HSE gives the Cu interstitial (Cuᵢ) in amorphous niobium-oxygen (28.6 at.% Nb and 71.4 at.% O) (site-averaged) (remark: this method failed its lab check; a learned potential made the glass) a Hubbard correlation energy U_eff of the center with charge +2 of 1.78 eV.

r2SCAN+rVV10 gives a-Te₀.₅₄As₀.₄₆ (remark: a learned potential made the glass) a phonon heat capacity C_v(100 K) in the harmonic approximation of 0.187 kJ/(kg K), a phonon heat capacity C_v(150 K) in the harmonic approximation of 0.213 kJ/(kg K), a phonon heat capacity C_v(200 K) in the harmonic approximation of 0.224 kJ/(kg K), a phonon heat capacity C_v(250 K) in the harmonic approximation of 0.230 kJ/(kg K), a phonon heat capacity C_v(300 K) in the harmonic approximation of 0.233 kJ/(kg K) and a phonon heat capacity C_v(400 K) in the harmonic approximation of 0.237 kJ/(kg K).

r2SCAN+rVV10 predicts that amorphous La71Ti15Y14 oxide (remark: a learned potential made the glass) has a phonon heat capacity C_v(100 K) in the harmonic approximation of 0.183 kJ/(kg K), a phonon heat capacity C_v(150 K) in the harmonic approximation of 0.260 kJ/(kg K), a phonon heat capacity C_v(200 K) in the harmonic approximation of 0.313 kJ/(kg K), a phonon heat capacity C_v(250 K) in the harmonic approximation of 0.348 kJ/(kg K), a phonon heat capacity C_v(300 K) in the harmonic approximation of 0.372 kJ/(kg K) and a phonon heat capacity C_v(400 K) in the harmonic approximation of 0.401 kJ/(kg K).

r2SCAN+rVV10 gives a-Si₀.₅B₀.₃₁Ti₀.₁₉O₁.₈₅ (remark: a learned potential made the glass) a glass-limit thermal conductivity at 300 K from Cahill's formula of 0.93 W m⁻¹ K⁻¹, a Cahill-Pohl minimum thermal conductivity at high temperature of 1.0 W m⁻¹ K⁻¹, a longitudinal acoustic (LA) sound velocity v_LA of 4.90 km s⁻¹ and a transverse sound velocity v_t of 2.89 km s⁻¹.

r2SCAN+rVV10 predicts that amorphous tin zinc indium oxide (Zn/(Sn+Zn+In) = 0.14, In/(Sn+Zn+In) = 0.11) (remark: a learned potential made the glass) has an electronic contribution to the dielectric constant of 4.37 and a static dielectric constant of 15.7.

a learned potential predicts that amorphous aluminum silicon oxynitride (Al₀.₆₃Si₀.₃₇O₁.₂₂₅N₀.₃₀₆) has a mass density ρ_m of 2.801 g/cc, a number density of atoms of 83.276 atoms/nm³ and an average cation coordination number of 4.215.

r2SCAN with HSE06's shift gives amorphous Sb33Ge14Te53 (remark: a learned potential made the glass) a refractive index at 1550 nm of 5.132.

r2SCAN+rVV10 predicts that a-Ti₀.₄₂Ta₀.₄Si₀.₁₁Ba₀.₀₇O₂.₁₃ (remark: a learned potential made the glass) has an electronic contribution to the dielectric constant of 4.37 and a static dielectric constant of 19.2.